| compound | symmetry | system | experiment | functional | remark | result |
|---|---|---|---|---|---|---|
| ordered VSn0.5Ge0.5 | Pmmm, orthorhombic | pressurized to 4 GPa | - | GGA-PBEsol | - | density of states within about 0.2 eV of the Fermi level 0.812 states/eV per atom; mean Fermi velocity 3.646 10⁵ m/s |
| CdAu4La2Ge | R-3m, rhombohedral | +0.8% (10-10) biaxial strain | - | GGA-PBEsol | - | energy relative to the unstrained cell 0.460 meV/atom; mean in-plane stress, positive in tension 0.555 GPa |
| Ga8Y3 | Immm, orthorhombic | - | - | PET-OMat-S (machine-learned potential) | without LO-TO splitting | highest zone-center phonon 269 cm-1 |
| Ga2AsBi | P-4m2, tetragonal | - | - | GGA-PBEsol | doubtful | mean Fermi velocity 9.422 10⁵ m/s |
| Mg4GeSiO8 | P3m1, trigonal | - | - | revPBE | - | hole mass (harmonic mean over directions) 3.663 m_e |
| Ti2VWSi8 | C222 | - | - | GGA-PBEsol | - | volume 13 Å³/atom |
| TaMoSe4 | - | sheet, +1% uniaxial strain in its plane, at right angles to a shortest lattice vector | - | SCAN | - | density of states within about 0.2 eV of the Fermi level 0.490 states/eV per atom |
| NiCdAgF6 | P-31c, trigonal | - | - | PBE+U | - | magnetic moment 0.3 μB/atom |
| SnNiPdCu | F-43m, cubic | - | - | DFT-LDA | - | density of states within about 0.2 eV of the Fermi level 0.498 states/eV per atom; mean Fermi velocity 7.013 10⁵ m/s |
| TaBiSr2O6 | P4/mmm, tetragonal | - | - | GGA-PBEsol | - | density 7.268 g/cm³; mean distance to the nearest neighbour 2.226 Å; lattice constant a 4.225 Å; lattice constant c 8.463 Å; mean distance from the Bi site to its 6 nearest neighbours 2.178 Å |
| PdTeSe | P3m1, trigonal | -1% (11-20) biaxial strain | - | rev-vdW-DF2 | - | volume 23 Å³/atom |
| Co | Fm-3m, cubic | - | saturation moment per atom 1.7 μB (close-packed cubic) | WC | - | magnetic moment 1.6 μB/atom |